MoZrN in P4/nmm, #129, at 8 gigapascals
functional: HSE
mean density of states in a window of roughly ±0.2 eV centred on EF: 0.305 states/eV per atom

V10InGa in C2/m
functional: r²SCAN
calculated density: 6.882 g/cc
mean nearest-neighbour (NN) spacing: 2.504 Å
unit-cell parameter a: 8.743 Å
unit-cell edge length b: 6.195 Å
cell length c: 6.558 Å
interaxial angle β in the conventional cell: 109.5 °